Task: estimate the HSE06 ΔSCF on r2SCAN+rVV10 geometries result for a surface O atom (bonded to H and 2 Hf, and to Zn of the adsorbate; 0.2 Å above the adsorbate-free surface's top heavy atom) beside the adsorbed product of the step O-H* + ZnEt2 → O-ZnEt* + C2H6 on hydroxylated monoclinic HfO2(001), with 7.6 bridging OH per nm² (coverage 0.95 per nm²) (remark: its lab check passed, but had no case like this; the product may have lower forms).
Answer: O 1s binding energy (referenced to the vacuum level of the adsorbate-free surface, calibrated to one measured line) 536.98 eV and O 1s relative binding energy (substrate line set to zero) 1.66 eV

Task: estimate the PBEsol ΔSCF on r2SCAN+rVV10 geometries result for an O atom (in O3; bonded to 2 O) of reacted O3 (turned into ClO3 (with Cl from the slab, on Si)) on Cl-terminated α-cristobalite SiO2(101) (4.9 Cl/nm²) (coverage 0.61 per nm²) (remark: its lab check passed, but had no case like this; other products may be lower; less sure, as electrons probably drifted into a level that the hole pulls down).
Answer: O 1s binding energy (referenced to the vacuum level of the adsorbate-free surface, calibrated to one measured line) 541.67 eV and O 1s relative binding energy (substrate line set to zero) 3.27 eV